Task: estimate the r2SCAN+rVV10//rev-vdW-DF2 result for CH2CHCC* dissociation to CHCHCC* + H* at the (110) surface of molybdenum (remark: not checked against measurements).
Answer: surface reaction energy ΔE, each adsorbate in its own cell -0.38 eV

Q: What does PBE0-D3(BJ) give for the gas-phase reaction Zr(nPr)Cl3 → ZrCl3 + nPr (remark: not checked against measurements)?
A: The bond dissociation energy at 298 K (as an enthalpy) is 272.4 kJ/mol and the ΔrS(298 K, 1 bar) is 179 J/(mol K).

Q: What does PBEsol on r2SCAN+rVV10 geometries give for a substrate-free film of 8 cation planes cut parallel to (100) from a halite-type MgO crystal (Fm-3m) (2×2 lateral supercell (A = 35 Å²), top and bottom surfaces each carrying 5 H2O) (remark: not checked against measurements)?
A: The energy relative to the bulk rock salt (Fm-3m) phase and free H2O at 0 K is -148.0 meV per cation.

Task: estimate the rev-vdW-DF2 result for SiF3CH3* dissociation to SiF2CH3* + F* on Ni-terminated δ-Ni2Si(100) (cell axes ordered b < a < c) (remark: the saddle is mainly another motion than the bond's breaking).
Answer: r(Si···F) of the scissile bond in the transition structure 1.73 Å, transition-state imaginary-mode wavenumber with immobile slab atoms, sign dropped 17 cm^-1, net Bader charge of the adsorbate at the transition state -0.41 e and zero-point energy contribution to the forward activation barrier -0.04 eV

Q: What does GGA-PBEsol give for GaN (wurtzite), Mg content 16.7% and Si content 16.7% of cation sites (cell relaxed to zero stress, single Ga32Mg8Si8N48 SQS, all units switched together via the layered hexagonal phase) (remark: not checked against measurements)?
A: The ferroelectric switching energy barrier is 394.5 meV per formula unit, the energy of the polarization-reversed state with respect to the starting state, for a fixed dopant arrangement is 2.6 meV per formula unit and the half of the polarisation reversal 2P_s along the c-axis is 134.0 μC/cm2.

Q: What does scalar-relativistic r2SCAN give for a free pair of neutral sodium and magnesium atoms (lowest state identified, spin-unrestricted SCF)?
A: The S² expectation value at an internuclear distance of 0.8 Å is 0.77, the S² expectation value at an internuclear distance of 0.9 Å is 0.77, the S² expectation value at an internuclear distance of 1 Å is 0.77, the S² expectation value at an internuclear distance of 1.1 Å is 0.77, the S² expectation value at an internuclear distance of 1.2 Å is 0.77 and the S² expectation value at an internuclear distance of 1.3 Å is 0.77.

Task: estimate the r²SCAN result for a B_i center in monoclinic hafnium oxide (spin magnetic moments of 1 and 0 μB in charge states -2 and -3, respectively, metastable in charge state -3) (remark: one charge is never the lowest (negative U); the host also self-traps holes; such values missed their lab check).
Answer: emission FWHM at 0 K for hole capture in charge state -3 0.48 eV

Q: What does r²SCAN give for Ge-substituted wurtzite Zn0.67Mg0.33O (cation-site fraction 2.08%) with compensating cation vacancies (cation-site fraction 2.08%) (fully relaxed, single Zn30Mg16GeO48 SQS) (remark: the same calculation in r2SCAN+rVV10 missed its lab check)?
A: The ε∞ perpendicular to c is 3.60 and the electronic contribution-only relative permittivity ε∞,33, 3 ∥ c is 3.66.

Q: What does r2SCAN ΔSCF on r2SCAN+rVV10 geometries give for a Cl atom (bonded to Hf; accepting an H bond from O; Cl-Hf 2.50 Å) of intact adsorbed HfCl4 on amorphous Al2O3 with 7.2 OH per nm² (coverage 0.90 per nm²) (remark: not checked against measurements; one small patch, and a learned potential made the glass; the surface is metastable, as it has a lower form; a bond of the surface opens)?
A: The EB(Cl 2p3/2) − EB(Cl 2p3/2, Cl bonded to Hf in HfCl4 gas) is -2.67 eV, the initial-state term of ΔEB(Cl 2p3/2) relative to Cl attached to Hf in HfCl4 gas is -1.69 eV and the screening term in ΔEB(Cl 2p3/2) relative to Hf-bound Cl in HfCl4(g) is -0.98 eV.

Task: estimate the r2SCAN+rVV10 result for one Mo atom on free-standing monolayer 1H-MoSe2 with a vacancy of one Mo and all its six Se neighbours (at the highest point of the minimum-energy path through the sheet).
Answer: out-of-plane distance from the centre plane of the sheet 0.36 Å, q_Bader(Mo) 0.59 e, Hirshfeld atomic spin moment, Mo 0.47 μB, total magnetic moment 0 μB, nearest-neighbor Mo–Se distance 2.49 Å and nearest-neighbor Mo-Mo distance 2.51 Å

Task: estimate the rev-vdW-DF2 result for the TS geometry for migration of atomic chlorine into the NiSi2(111) surface terminated by Si (θ_Cl = 2.0 atoms/nm², between the lowest surface minimum and the lowest subsurface minimum at depth ≤ 2.58 Å) (remark: rough, as the saddle is mainly a motion of other atoms; the saddle leads to a state with a displaced host atom).
Answer: frozen-host vibration frequency of the chlorine atom for the softer of its two modes transverse to the path 223 cm^-1 and Cl vibrational frequency (higher of two transverse modes, frozen lattice) 337 cm^-1

Q: What does PBEsol on HSE06 geometries give for Ti_Si–H_i in beta-silicon nitride (P63/m, No. 176) (charge -2, spin 1/2, about Cs symmetry, nucleus: N with 2 Si at 1.62 to 1.67 Å and 1 Ti at 1.98 Å, 1.98 Å from the atom with the most spin, mean of 2 alike)?
A: The isotropic part of the nitrogen-14 hyperfine tensor is -2.90 MHz, the ¹⁴N anisotropic hyperfine constant b (A∥ = a + 2b) is 1.43 MHz, the ¹⁴N quadrupole coupling constant e²qQ/h is 1.03 MHz and the Voronoi spin population of the atom is 0.038 electrons.

Q: What does HSE give for a Na_Ga center in β-gallium oxide (most favourable atomic arrangement for each defect charge) (remark: not checked against measurements)?
A: The lowest principal elastic dipole moment at charge -2 and EF = Ev (positive sign: defect expands the lattice) is 10.0 eV, the elastic dipole tensor, middle principal component, q = -2, EF at VBM, positive if the defect expands the lattice is 10.7 eV and the most positive principal value of the elastic dipole tensor for charge state -2, Fermi level pinned at the VBM (positive for an expansive defect) is 12.2 eV.

Task: estimate the RPBE//r2SCAN+rVV10 result for the reaction AlI* + F* + HI(g) → AlI2* + HF(g) at a top Al atom (originally bonded to 5 F) on amorphous-state AlF3 (1.39 nm² surface cell) (remark: not checked against measurements; one site of one small amorphous model).
Answer: ΔE_rxn for the ligand-uptake step 0.73 eV

Task: estimate the binary-encounter-Bethe (BEB) theory on Hartree-Fock orbitals with an ωB97M-V threshold result for gaseous SbF4 (name: antimony tetrafluoride) (remark: not checked against measurements).
Answer: total cross section for ionization by electron impact at 12 eV 0.0193 Å², total cross section for ionization by electron impact at 15 eV 0.134 Å², total cross section for ionization by electron impact at 20 eV 0.584 Å², total cross section for ionization by electron impact at 30 eV 2.65 Å², total cross section for ionization by electron impact at 50 eV 5.02 Å² and total cross section for ionization by electron impact at 70 eV 6.08 Å²

Q: What does RPBE//r2SCAN+rVV10 give for Si0.5Ge0.5(100)-(2×1), with one Cl on each dimer atom, after adsorbing 19.6 O per nm² (1.23 nm² cell) (remark: a rebuilt layer, which a real surface needn't reach; one random arrangement of the alloy; r2SCAN+rVV10 missed its lab check on level shifts)?
A: The change in the vacuum level from the unmodified surface, with potentials aligned deep in the slab is -0.45 eV.

Task: estimate the r2SCAN+rVV10 result for rutile TiO2 with 2 Ti replaced by Er and 1 oxygen vacancy in a supercell of 12 formula units (lowest-energy configuration found, zero stress, space group Pm, axes of the ideal rutile cell with a ≤ b) (remark: not checked against measurements; the rutile cell can't hold a distortion that may lower it; functionals disagree on whether it's polar; its symmetry isn't settled; undoped rutile TiO2 comes out much too soft; includes local shifts around the defects).
Answer: mean Ti polar displacement ⟨ua⟩ 0.042 Å, mean Ti polar displacement ⟨ub⟩ 0.042 Å and site-averaged Ti polar displacement δc 0.020 Å

Q: What does RPBE//rev-vdW-DF2 give for the reaction Rh(acac)3(g) + AlCl3(g) + 12 H2(g) → RhAl(s) + 15/2 C2H4(g) + 3 HCl(g) + 6 H2O(g) (acac: acetylacetonate) (remark: this method missed its lab check, putting depositions too far uphill)?
A: The ΔE_elec of reaction is -0.70 eV, the Gibbs reaction energy at 200 °C, all gases at 1 bar each is -2.83 eV, the Gibbs reaction energy at 300 °C, all gases at 1 bar each is -3.53 eV and the Gibbs reaction energy at 400 °C, all gases at 1 bar each is -4.18 eV.

Task: estimate the r2SCAN with half a core hole result for an O atom (neighbours Ga at 1.89 Å (which has 5 O), In at 2.13 Å (5 O), In at 2.14 Å (6 O)) in amorphous indium-gallium oxide (1:1 In:Ga) (no defects, quench #4, broadening = 1 eV, energy calibrated to expt. ZnO peak) (remark: not checked against measurements; a learned potential made the glass).
Answer: O K-edge XAS peak cross-section (1st of 3 peaks) 1.00 Mb, σ_peak (O K-edge, 2nd of 3 peaks) 0.87 Mb and photoabsorption cross-section σ at the 3rd of 3 O K-edge peaks 0.75 Mb

Task: estimate the LAK on r2SCAN geometries result for an In atom (bonded to 6 O; 2.65 Å from the defect) at an O vacancy holding one H (charge -1; as H on metal; the missing O was bonded to 1 In, 1 Ga and 1 Zn; nearest metals Ga at 1.4 Å, In at 1.8 Å, Zn at 2.2 Å, In at 3.2 Å and Zn at 3.3 Å) in amorphous oxide with a metal composition of In:Ga:Zn = 4:2:3 (remark: such values missed their lab check, which had only other elements; a learned potential made the glass; it may ionize in a larger cell; metals trap two of the electrons, and in HSE06 such forms are almost never as stable as charge +1).
Answer: ¹¹⁵In C_Q -133 MHz

Q: What does optB86b-vdW on r2SCAN geometries give for migration of the Co interstitial in dimolybdenum carbide (Pbcn, No. 60) (lattice constants a < c < b) (remark: not checked against measurements; a lower path may be missing)?
A: The migration barrier within the (010) plane is 1.08 eV, the Em (3D) is 1.31 eV and the solution energy at the highest saddle point, relative to bulk Co is 4.27 eV.

Task: estimate the scalar-relativistic CCSD(T) result for a free pair of neutral aluminum and argon atoms (energy: CM frame, scattering: classical, potential: repulsive part, state: lowest found) (remark: not checked against measurements).
Answer: cross section for momentum transfer at an energy of 100 eV 3.28 Å², cross section for momentum transfer at an energy of 300 eV 1.67 Å² and cross section for momentum transfer at an energy of 1000 eV 0.737 Å²

Q: What does transition-state theory on ωB97M-V//r2SCAN+rVV10 give for the reaction O-H* + AlMe2(OiPr) → O-AlMe2* + iPrOH (AlMe2(OiPr) = isopropoxodimethylaluminium) at a full inhibitor layer of acetic acid (bound by AcOH + OH* → C2H3O2* + H2O; 3.4 per nm²), less one molecule per cell, on amorphous SiO2 with 4.1×10¹⁴ OH/cm² (1.45 nm² periodic slab, gas held at 10 Pa) (remark: not checked against measurements; one patch of a glass that a learned potential made; the slab has a lower form; with estimated vibrations)?
A: The log10 of the site-normalised net rate (s⁻¹) at 150 °C, parallel reactions not considered is 4.4, the log10 of the site-normalised net rate (s⁻¹) at 250 °C, parallel reactions not considered is 4.3 and the log10 of the site-normalised net rate (s⁻¹) at 350 °C, parallel reactions not considered is 4.1.

Task: estimate the r2SCAN+rVV10//rev-vdW-DF2 result for *CH3CH2CH2CH3 → *CH3CH2CH2CH2 + *H on theta-CuAl2(001) (Al-terminated) (remark: not checked against measurements).
Answer: surface reaction energy ΔE, each adsorbate in its own cell 0.39 eV